According to rev-vdW-DF2//r²SCAN+rVV10, CF2 adsorbed on the bare a-InGaZnO4 surface (a = amorphous) (coverage 0.86 per nm², reacted: split into CF (on Ga and O) and F (on Ga and Zn), 1 C-F bond opened) (remark: not checked against measurements; one small patch, and a learned potential made the glass; other products may be lower) has a reactive adsorption energy from the gas (negative if exothermic) of -3.47 eV.
At the RPBE-D3//r²SCAN+rVV10 level, CF2/α-Al2O3(0001) (clean surface) (coverage 0.73 per nm², reacted: split into CF (on Al and O) and F (on Al), 1 C-F bond opened) (remark: not checked against measurements; other products may be lower) shows a reactive adsorption energy from the gas (negative if exothermic) of -2.48 eV.